monoclinic BaMn(PO4)ClF (No. 14) by r2SCAN+U -> electron effective mass m_n* (density of states) 2.0 m0, 300 K effective density of conduction-band states N_C 6.9e+19 cm^-3, energy distance to the next-lowest conduction band with the same spin orientation 1.21 eV, valence-band hole effective mass 3.7 m0, valence-band density-of-states effective mass 4.0 m0, effective DOS N_v (T = 300 K) 2e+20 cm^-3
Pb2NbO2(SeO3)2Cl (P21) by r²SCAN -> electron effective mass m_n* (density of states) 4.1 m0, 300 K effective density of conduction-band states N_C 2.1e+20 cm^-3, energy distance from the lowest conduction band to the next 1.00 eV, valence-band hole effective mass 4.7 m0, valence-band density-of-states effective mass 7.4 m0, effective DOS N_v (T = 300 K) 5e+20 cm^-3
monoclinic Sr2NiRhO6 (No. 14) by r2SCAN+U -> electron effective mass m_n* (density of states) 8.3 m0, 300 K effective density of conduction-band states N_C 6e+20 cm^-3, energy distance to the next-lowest conduction band with the same spin orientation 0.00 eV, valence-band hole effective mass 3.9 m0, valence-band density-of-states effective mass 7.9 m0, effective DOS N_v (T = 300 K) 5.6e+20 cm^-3
monoclinic C16H12F5NO2 (No. 4) by r2SCAN+rVV10 -> electron effective mass m_n* (density of states) 12 m0, 300 K effective density of conduction-band states N_C 1.1e+21 cm^-3, energy distance from the lowest conduction band to the next 0.00 eV, valence-band hole effective mass 12 m0, valence-band density-of-states effective mass 8.0 m0, effective DOS N_v (T = 300 K) 5.7e+20 cm^-3
TlIrF6 (R-3) by r²SCAN -> electron effective mass m_n* (density of states) 3.2 m0, 300 K effective density of conduction-band states N_C 1.5e+20 cm^-3, energy distance to the next-lowest conduction band with the same spin orientation 0.08 eV, energy separation to the opposite-spin conduction band minimum 2.77 eV, valence-band hole effective mass 8.8 m0, valence-band density-of-states effective mass 7.0 m0
CsLiZrCl6 (P-31c) by r2SCAN+rVV10 -> electron effective mass m_n* (density of states) 12 m0, 300 K effective density of conduction-band states N_C 1.1e+21 cm^-3, energy distance from the lowest conduction band to the next 0.00 eV, valence-band hole effective mass 11 m0, valence-band density-of-states effective mass 13 m0, effective DOS N_v (T = 300 K) 1.2e+21 cm^-3
hexagonal La5Si3O13 (No. 176) by r²SCAN -> electron effective mass m_n* (density of states) 2.0 m0, 300 K effective density of conduction-band states N_C 7.1e+19 cm^-3, energy distance to the next-lowest conduction band with the same spin orientation 0.02 eV, valence-band hole effective mass 6.3 m0, valence-band density-of-states effective mass 6.6 m0, effective DOS N_v (T = 300 K) 4.3e+20 cm^-3
Gd4OsBr4 (C2/c) by r2SCAN+rVV10 -> electron effective mass m_n* (density of states) 2.8 m0, 300 K effective density of conduction-band states N_C 1.2e+20 cm^-3, energy distance to the next-lowest conduction band with the same spin orientation 0.08 eV, valence-band hole effective mass 1.9 m0, valence-band density-of-states effective mass 4.4 m0, effective DOS N_v (T = 300 K) 2.3e+20 cm^-3
rhombohedral Tl4Ho3PuS8 (No. 166) by r2SCAN+rVV10 -> electron effective mass m_n* (density of states) 11 m0, 300 K effective density of conduction-band states N_C 8.5e+20 cm^-3, energy distance to the next-lowest conduction band with the same spin orientation 0.01 eV, valence-band density-of-states effective mass 14 m0, effective DOS N_v (T = 300 K) 1.3e+21 cm^-3, separation of the two highest valence bands in the VBM spin channel 0.11 eV
LiCdPuO5 (C2/c) by r²SCAN -> electron effective mass m_n* (density of states) 6.6 m0, 300 K effective density of conduction-band states N_C 4.2e+20 cm^-3, energy distance to the next-lowest conduction band with the same spin orientation 0.00 eV, valence-band hole effective mass 4.0 m0, valence-band density-of-states effective mass 6.3 m0, effective DOS N_v (T = 300 K) 4e+20 cm^-3
rhombohedral NaTl2V3F12 (No. 166) by r2SCAN+U -> electron effective mass m_n* (density of states) 3.1 m0, 300 K effective density of conduction-band states N_C 1.4e+20 cm^-3, energy distance to the next-lowest conduction band with the same spin orientation 0.31 eV, energy separation to the opposite-spin conduction band minimum 1.34 eV, valence-band hole effective mass 6.2 m0, valence-band density-of-states effective mass 4.6 m0
monoclinic BaSr2In2As4 (No. 12) by r2SCAN+rVV10 -> electron effective mass m_n* (density of states) 0.78 m0, 300 K effective density of conduction-band states N_C 1.7e+19 cm^-3, energy distance from the lowest conduction band to the next 0.39 eV, valence-band hole effective mass 0.41 m0, valence-band density-of-states effective mass 0.67 m0, effective DOS N_v (T = 300 K) 1.4e+19 cm^-3
rhombohedral K4Np3PuS8 (No. 166) by r2SCAN+rVV10 -> electron effective mass m_n* (density of states) 7.0 m0, 300 K effective density of conduction-band states N_C 4.6e+20 cm^-3, energy distance to the next-lowest conduction band with the same spin orientation 0.02 eV, energy separation to the opposite-spin conduction band minimum 0.68 eV, valence-band hole effective mass 0.94 m0, valence-band density-of-states effective mass 1.5 m0
trigonal Rb3Na(BO3)2 (No. 164) by r²SCAN -> electron effective mass m_n* (density of states) 20 m0, 300 K effective density of conduction-band states N_C 2.2e+21 cm^-3, energy distance to the next-lowest conduction band with the same spin orientation 0.00 eV, valence-band hole effective mass 5.0 m0, valence-band density-of-states effective mass 8.3 m0, effective DOS N_v (T = 300 K) 6e+20 cm^-3
monoclinic SrMnTaO5 (No. 15) by r2SCAN+U -> electron effective mass m_n* (density of states) 8.4 m0, 300 K effective density of conduction-band states N_C 6.1e+20 cm^-3, energy distance to the next-lowest conduction band with the same spin orientation 1.90 eV, valence-band hole effective mass 4.1 m0, valence-band density-of-states effective mass 5.7 m0, effective DOS N_v (T = 300 K) 3.4e+20 cm^-3
RaEuCl4 (P4/mmm) by r2SCAN+rVV10 -> electron effective mass m_n* (density of states) 0.31 m0, 300 K effective density of conduction-band states N_C 4.2e+18 cm^-3, energy distance to the next-lowest conduction band with the same spin orientation 0.75 eV, energy separation to the opposite-spin conduction band minimum 0.25 eV, valence-band density-of-states effective mass 17 m0, effective DOS N_v (T = 300 K) 1.8e+21 cm^-3
trigonal NaTlPbCl6 (No. 163) by r2SCAN+rVV10 -> electron effective mass m_n* (density of states) 7.0 m0, 300 K effective density of conduction-band states N_C 4.7e+20 cm^-3, energy distance from the lowest conduction band to the next 0.00 eV, valence-band hole effective mass 6.4 m0, valence-band density-of-states effective mass 16 m0, effective DOS N_v (T = 300 K) 1.6e+21 cm^-3
CH4MoN2O4 (P2/c) by r2SCAN+rVV10 -> electron effective mass m_n* (density of states) 16 m0, 300 K effective density of conduction-band states N_C 1.6e+21 cm^-3, energy distance from the lowest conduction band to the next 0.00 eV, valence-band hole effective mass 4.5 m0, valence-band density-of-states effective mass 4.0 m0, effective DOS N_v (T = 300 K) 2e+20 cm^-3
K2BaMo2O8 (R-3m) by r²SCAN -> electron effective mass m_n* (density of states) 6.9 m0, 300 K effective density of conduction-band states N_C 4.5e+20 cm^-3, energy distance from the lowest conduction band to the next 0.11 eV, valence-band hole effective mass 6.0 m0, valence-band density-of-states effective mass 6.7 m0, effective DOS N_v (T = 300 K) 4.4e+20 cm^-3
rhombohedral BiScCr2O6 (No. 146) by r2SCAN+U -> electron effective mass m_n* (density of states) 4.1 m0, 300 K effective density of conduction-band states N_C 2.1e+20 cm^-3, energy distance to the next-lowest conduction band with the same spin orientation 0.16 eV, valence-band hole effective mass 4.7 m0, valence-band density-of-states effective mass 4.1 m0, effective DOS N_v (T = 300 K) 2.1e+20 cm^-3
C14H8Cl2 (P-1) by r2SCAN+rVV10 -> electron effective mass m_n* (density of states) 2.4 m0, 300 K effective density of conduction-band states N_C 9.5e+19 cm^-3, energy distance from the lowest conduction band to the next 0.05 eV, valence-band hole effective mass 3.9 m0, valence-band density-of-states effective mass 3.2 m0, effective DOS N_v (T = 300 K) 1.5e+20 cm^-3
orthorhombic CsLiUSe3 (No. 63) by r2SCAN+rVV10 -> electron effective mass m_n* (density of states) 8.7 m0, 300 K effective density of conduction-band states N_C 6.5e+20 cm^-3, energy distance to the next-lowest conduction band with the same spin orientation 0.00 eV, valence-band hole effective mass 8.3 m0, valence-band density-of-states effective mass 10 m0, effective DOS N_v (T = 300 K) 8.2e+20 cm^-3
K2SiH2F4 (C2/m) by r²SCAN -> electron effective mass m_n* (density of states) 2.4 m0, 300 K effective density of conduction-band states N_C 9.6e+19 cm^-3, energy distance from the lowest conduction band to the next 0.84 eV, valence-band hole effective mass 5.5 m0, valence-band density-of-states effective mass 7.2 m0, effective DOS N_v (T = 300 K) 4.8e+20 cm^-3
monoclinic Na2Ga2O2SeS (No. 6) by r²SCAN -> electron effective mass m_n* (density of states) 0.29 m0, 300 K effective density of conduction-band states N_C 3.9e+18 cm^-3, energy distance from the lowest conduction band to the next 1.74 eV, valence-band hole effective mass 0.74 m0, valence-band density-of-states effective mass 2.1 m0, effective DOS N_v (T = 300 K) 7.8e+19 cm^-3
monoclinic double perovskite Sr2HoNbO6 by r²SCAN -> electron effective mass m_n* (density of states) 1.0 m0, 300 K effective density of conduction-band states N_C 2.5e+19 cm^-3, energy distance from the lowest conduction band to the next 0.05 eV, valence-band hole effective mass 6.0 m0, valence-band density-of-states effective mass 14 m0, effective DOS N_v (T = 300 K) 1.3e+21 cm^-3
monoclinic Li2ThTe3 (No. 12) by r2SCAN+rVV10 -> electron effective mass m_n* (density of states) 0.81 m0, 300 K effective density of conduction-band states N_C 1.8e+19 cm^-3, energy distance from the lowest conduction band to the next 0.36 eV, valence-band hole effective mass 0.87 m0, valence-band density-of-states effective mass 1.9 m0, effective DOS N_v (T = 300 K) 6.4e+19 cm^-3
hexagonal Ba5Re3O15F (No. 185) by r²SCAN -> electron effective mass m_n* (density of states) 11 m0, 300 K effective density of conduction-band states N_C 8.7e+20 cm^-3, energy distance from the lowest conduction band to the next 0.00 eV, valence-band hole effective mass 13 m0, valence-band density-of-states effective mass 11 m0, effective DOS N_v (T = 300 K) 9.3e+20 cm^-3
cubic (NH4)2B12H12 (No. 202) by r2SCAN+rVV10 -> electron effective mass m_n* (density of states) 0.59 m0, 300 K effective density of conduction-band states N_C 1.1e+19 cm^-3, energy distance from the lowest conduction band to the next 0.79 eV, valence-band hole effective mass 16 m0, valence-band density-of-states effective mass 22 m0, effective DOS N_v (T = 300 K) 2.6e+21 cm^-3
trigonal K6Tl3Cl14 (No. 143) by r2SCAN+rVV10 -> electron effective mass m_n* (density of states) 5.7 m0, 300 K effective density of conduction-band states N_C 3.5e+20 cm^-3, energy distance to the next-lowest conduction band with the same spin orientation 0.44 eV, valence-band hole effective mass 28 m0, valence-band density-of-states effective mass 9.3 m0, effective DOS N_v (T = 300 K) 7.1e+20 cm^-3
orthorhombic K2MgSiO4 (No. 29) by r²SCAN -> electron effective mass m_n* (density of states) 0.46 m0, 300 K effective density of conduction-band states N_C 7.8e+18 cm^-3, energy distance from the lowest conduction band to the next 0.60 eV, valence-band hole effective mass 11 m0, valence-band density-of-states effective mass 12 m0, effective DOS N_v (T = 300 K) 9.9e+20 cm^-3
hexagonal Li10N3Cl (No. 187) by r²SCAN -> electron effective mass m_n* (density of states) 0.42 m0, 300 K effective density of conduction-band states N_C 6.8e+18 cm^-3, energy distance from the lowest conduction band to the next 1.39 eV, valence-band hole effective mass 2.7 m0, valence-band density-of-states effective mass 3.6 m0, effective DOS N_v (T = 300 K) 1.7e+20 cm^-3
trigonal BaCd2AsP (No. 156) by r2SCAN+rVV10 -> electron effective mass m_n* (density of states) 0.43 m0, 300 K effective density of conduction-band states N_C 7.2e+18 cm^-3, energy distance from the lowest conduction band to the next 0.14 eV, valence-band hole effective mass 0.38 m0, valence-band density-of-states effective mass 0.75 m0, effective DOS N_v (T = 300 K) 1.6e+19 cm^-3